We ran r2SCAN meta-GGA on the undissociated screw dislocation in GaAs (space group F-43m) (Burgers vector 1/2⟨110⟩, line along ⟨110⟩, lowest core structure found, dipole array with cores 20 Å apart) (remark: not checked against measurements) and found that its prelogarithmic elastic factor is 0.358 eV/Å and its excess volume per unit length is 3.2 Å³/Å.